DFT results

| Compound | Case | Method | Change in surface-normal dipole per cell with products adsorbed vs. the pre-reaction surface (outward positive) [e Å] |
|---|---|---|---|
| Si(110), with one H on each top Si atom | etch step H(g) → H (on the site's own Si), with the surface's Si-Si (the named bond) parted (the first reaction of H• near the Si-Si back bond of (*Si)(*SiH)SiH2; once the site has reacted with 1 H2), 1.25 nm² cell | r2SCAN+rVV10 | -0.03 |